{"compound": "cubic ordered In₀.₂₅Al₀.₇₅As", "space_group": "P4̄3m", "system": "Coᵢ defect, ordered phase of the alloy", "method": "DD-RSH-CAM", "distance from the Co atom to its nearest neighbour, As (charge +2) [Å]": 2.49, "distance from the Co atom to its nearest neighbour, Al (charge +1) [Å]": 2.57}